[HSE06] Cd3SeC3 (P-6m2): min. optical phonon freq. at Γ (imag. as negative) = -446.8 cm^-1